DFT results

When PdLi₂I₆ [I4/mmm] is calculated with DFT (r2SCAN), the calculated density is 4.467 g/cm^3, the mean nearest-neighbour distance is 2.957 angstrom, the unit-cell edge length a is 8.654 angstrom, the c-axis lattice parameter is 8.754 angstrom and the mean distance d_avg of the 8 nearest atoms from the Li site is 3.784 angstrom.
We ran DFT (PBE) on CoRu [Cmmm] and found that its calculated density is 10.28 g/cm^3, its mean nearest-neighbour distance is 2.545 angstrom, its unit-cell edge length a is 2.726 angstrom, its unit cell dimension b is 4.409 angstrom, its c-axis lattice parameter is 4.299 angstrom and its mean distance d_avg of the 14 nearest atoms from the Co site is 2.737 angstrom.
We ran PBE+D3(BJ) on elemental bismuth [Fmmm] and found that its calculated density is 10.62 g/cm^3, its mean nearest-neighbour distance is 3.094 angstrom, its unit-cell edge length a is 4.505 angstrom, its unit cell dimension b is 4.661 angstrom, its c-axis lattice parameter is 12.45 angstrom and its mean distance d_avg of the 3 nearest atoms from the Bi site is 3.192 angstrom. When Bi (rhombohedral, R-3m) is measured, the density is 9.8 g/cm³ (298 K).
When AlGaGd₂O₆ [R3̄] is calculated with DFT (PBE), the calculated density is 7.619 g/cm^3, the mean nearest-neighbour distance is 1.996 angstrom, the unit-cell edge length a is 5.430 angstrom, the c-axis lattice parameter is 12.99 angstrom and the mean distance d_avg of the 6 nearest atoms from the Gd site is 2.475 angstrom.
We ran DFT (r2SCAN) on L12 Pt₃Ti (biaxially strained by -2.4% in the (001) plane) and found that its calculated density is 17.81 g/cm^3, its mean nearest-neighbour distance is 2.708 angstrom, its shortest Ti–neighbor distance in the first coordination shell is 2.708 angstrom, its longest Ti bond length in the first coordination shell is 2.778 angstrom and its (001) out-of-plane strain is 2.524 %.
We ran DFT (PBEsol) on CdHgO₂ [R3m] and found that its calculated density is 8.422 g/cm^3, its mean nearest-neighbour distance is 2.208 angstrom, its unit-cell edge length a is 3.631 angstrom, its c-axis lattice parameter is 17.87 angstrom and its mean distance d_avg of the 4 nearest atoms from the Cd site is 2.200 angstrom.
We ran DFT (LDA) on Pt₉Re [P6̄m2] and found that its calculated density is 21.89 g/cm^3, its mean nearest-neighbour distance is 2.708 angstrom, its unit-cell edge length a is 2.731 angstrom, its c-axis lattice parameter is 22.81 angstrom and its mean distance d_avg of the 12 nearest atoms from the Pt site is 2.759 angstrom.
When CsCl-type MnHg [Pm3̄m] (uniaxial strain ε = +1% along [001]) is calculated with DFT (PBEsol), the calculated density is 12.55 g/cm^3, the mean nearest-neighbour distance is 2.800 angstrom, the shortest Mn–neighbor distance in the first coordination shell is 2.800 angstrom, the longest Mn bond length in the first coordination shell is 2.800 angstrom and the mean transverse strain ε_trans is -0.502 %.
When alpha-elemental tantalum is calculated with DFT (PBE), the calculated density is 16.40 g/cm^3, the mean nearest-neighbour distance is 2.876 angstrom, the unit-cell edge length a is 3.321 angstrom and the mean distance d_avg of the 8 nearest atoms from the Ta site is 2.876 angstrom. In the lab, it shows a density of 16600 kg/m³ (at STP) and a = 3.3 Å (bcc, bulk).
When VTa₅N₆ [Cm] is calculated with DFT (PBEsol), the calculated density is 13.23 g/cm^3, the mean nearest-neighbour distance is 2.056 angstrom, the unit-cell edge length a is 10.28 angstrom, the unit cell dimension b is 5.707 angstrom, the c-axis lattice parameter is 5.141 angstrom and the angle between the a and c axes of the conventional cell is 120.0 deg.
When PbGeSi14 [P-42m] is calculated with DFT (PBE), the calculated density is 3.229 g/cm^3, the mean nearest-neighbour distance is 2.397 angstrom, the unit-cell edge length a is 5.573 angstrom, the c-axis lattice parameter is 11.15 angstrom and the mean distance d_avg of the 4 nearest atoms from the Pb site is 2.599 angstrom.
We ran DFT (PBEsol) on AlGaPAs [Fmm2] and found that its calculated density is 3.911 g/cm^3, its mean nearest-neighbour distance is 2.393 angstrom, its unit-cell edge length a is 7.863 angstrom, its unit cell dimension b is 7.865 angstrom and its c-axis lattice parameter is 22.25 angstrom.
We ran DFT (PBE) on CSnO₄ [P2₁] and found that its calculated density is 4.513 g/cm^3, its mean nearest-neighbour distance is 1.594 angstrom, its unit-cell edge length a is 4.973 angstrom, its unit cell dimension b is 4.089 angstrom, its c-axis lattice parameter is 7.049 angstrom and its angle between the a and c axes of the conventional cell is 90.95 deg.
When gallium sesquioxide [C2/c] is calculated with DFT (PBEsol), the calculated density is 4.787 g/cm^3, the mean nearest-neighbour distance is 1.862 angstrom, the unit-cell edge length a is 9.260 angstrom, the unit cell dimension b is 5.889 angstrom, the c-axis lattice parameter is 5.424 angstrom and the angle between the a and c axes of the conventional cell is 118.4 deg. In the lab, Ga2O3 (α, R-3c) shows a density of 6.48 g/cm³ (293 K).
When CuPt-ordered AlGaAs₂ is calculated with DFT (PBEsol), the calculated density is 4.398 g/cm^3, the mean nearest-neighbour distance is 2.462 angstrom, the unit-cell edge length a is 4.010 angstrom, the c-axis lattice parameter is 20.06 angstrom and the mean distance d_avg of the 4 nearest atoms from the As site is 2.466 angstrom.
When Sn₂AgAu [P6̄m2] is calculated with DFT (PBE), the calculated density is 9.427 g/cm^3, the mean nearest-neighbour distance is 2.861 angstrom, the unit-cell edge length a is 4.411 angstrom, the c-axis lattice parameter is 11.34 angstrom and the mean distance d_avg of the 8 nearest atoms from the Ag site is 2.900 angstrom.